Simulation summary

At the r2SCAN+rVV10 level, CrSeS in P-3m1 shows a largest spin moment within a sphere of 1.90 μB.
At the r²SCAN level, La2CoN2 in I4/mmm shows a largest spin moment within a sphere of 1.50 μB.
At the r²SCAN level, Cu3CrTe3S in R3m shows a largest spin moment within a sphere of 2.20 μB.
According to r2SCAN+rVV10, copper tetracyanonickelate in Cmcm has a largest spin moment within a sphere of 0.70 μB.
According to r²SCAN, CaCoAuP in P4/nmm has a largest spin moment within a sphere of 0.66 μB.
According to r2SCAN+U, CoPtSbO6 in P4_2nm has a largest spin moment within a sphere of 3.01 μB and a best other order less best altermagnet of -12 meV per magnetic atom.
At the r²SCAN level, KCoNpS3 in P2_1/m shows a largest spin moment within a sphere of 3.18 μB.
According to r²SCAN, ZrTi2In in P4/mmm has a largest spin moment within a sphere of 1.14 μB and a best other order less best altermagnet of -55 meV per magnetic atom.